Simulation summary

- anatase-structured TiO2–ZrO2 ordered as a (001) superlattice, alternating blocks of 1 and 1 cation layers, unstressed cell, SG C2: HSE06 on r²SCAN+rVV10 geometries (remark: not checked against measurements) theoretical VBM–CBM gap 4.11 eV
- wurtzite-structure AlN with 33.3% of its cation sites occupied by Gd, (0001) film, 0% biaxial strain, one Al32Gd16N48 SQS, lowest-barrier unconstrained switching path found, 48 f.u.: HSE06 on r²SCAN+rVV10 geometries (remark: 4f levels left out) theoretical VBM–CBM gap (at the transition state) 3.58 eV
- wurtzite-structure AlN with 8.33% of its cation sites occupied by Gd, (0001) film with εxx = εyy = -2% in the film plane, one Al44Gd4N48 SQS supercell, all dipoles reversed together via the layered hexagonal structure: HSE06 on r²SCAN+rVV10 geometries (remark: 4f levels left out) theoretical VBM–CBM gap (at the transition state) 3.80 eV
- tetragonal (P42/nmc) HfO2 with Sn on 25% of the cation sites, stress-free, one quasi-random Hf24Sn8O64 cell: HSE06 on r²SCAN+rVV10 geometries (remark: not checked against measurements; the tetragonal cell is distorted, and is tetragonal only on average) theoretical VBM–CBM gap (counting any defect levels) 5.26 eV